First-principles data

Ag$_5$CdAl$_2$ [Pmm2, #25]
functional: r²SCAN
formation energy: 0.0 eV/atom

FeGa$_2$ [P4/mmm, #123]
functional: MACE-MPA-0 (machine-learned potential)
Hill-averaged shear modulus G$_H$: 42.54 GPa
Young's modulus (Voigt–Reuss–Hill average): 110.5 GPa
elastic stiffness c11: 153.2 GPa
elastic stiffness c12: 51.71 GPa
elastic stiffness c13: 67.20 GPa
elastic stiffness c33: 144.3 GPa

HfWO5 [Pmn21], -0.5% uniaxial strain along [100]
functional: RPBE
remark: doubtful
orientationally averaged effective hole mass (harmonic average): 1.592 m_e

Zr5Al2C3 [R-3m], +1.5% uniaxial strain along [11-20]
functional: PET-OMAD-S (machine-learned potential)
strain energy: 2.310 meV per atom
uniaxial stress (+ tensile, − compressive): 3.197 GPa

CsCoV$_2$O$_7$ [P2/c, #13]
functional: r²SCAN
highest spin magnetic moment among all atomic sites: 0.000 μB

GeSi$_{11}$ [Cm, #8]
functional: GFN1-xTB (tight binding)
remark: without LO-TO splitting
highest-frequency Γ mode without LO–TO splitting: 442 cm^-1

MnFePt$_6$ [P4/mmm, #123]
functional: PBE
formation energy: -0.3 eV/atom

TaSbS$_5$ [I4mm, #107]
functional: PBEsol
ρ: 3.330 g/cm3
mean nearest-neighbour (NN) spacing: 2.352 Å
a-axis lattice constant: 6.059 Å
lattice constant c: 12.58 Å
average of the 2 shortest interatomic distances from the S site: 2.570 Å

Ir5Co3Al8 [Amm2], +2% biaxial strain in the (100) plane
functional: LDA
D(E) averaged from about 0.4 eV below to about 0.4 eV above E$_F$: 0.323 states/eV per atom
strain energy: 11.59 meV per atom
average in-plane stress (tensile positive): 7.497 GPa

Co$_3$Pt$_2$Cu$_3$ [P4mm, #99]
functional: EAM (force field)
softest optical mode frequency at q = 0 (negative if unstable): 88.15 cm^-1

K$_6$AuCuO$_2$ [P$\bar{6}$m2, #187]
functional: PBEsol
remark: doubtful
orientationally averaged effective hole mass (harmonic average): 3.274 m_e

Ba$_2$SrTi$_3$O$_9$ [Pm, #6], +1.2% biaxial strain in the (001) plane
functional: r²SCAN
remark: doubtful
orientationally averaged effective hole mass (harmonic average): 1.235 m_e